Simulation summary

We ran HSE06 on r²SCAN geometries on an In atom (bonded to 5 O; 2.95 Å from the defect) at interstitial H (charge +1; as a hydroxyl; nearest metals Ga at 2.4 Å, In at 2.7 Å, Zn at 2.9 Å, In at 2.9 Å and Zn at 3.2 Å) in low-density amorphous InGaZnO<sub>4</sub> (4.75 g/cm³) (remark: such values missed their lab check, which had only other elements; a learned potential made the glass) and found that its ¹¹⁵In NMR quadrupolar coupling parameter C_Q is 201 MHz.